Simulation summary

DFT-PBEsol gives rhombohedral Cu₃InSnSe₂ in R-3m (remark: without LO-TO splitting) a maximum zone-center phonon frequency (no LO-TO splitting) of 276 cm^-1.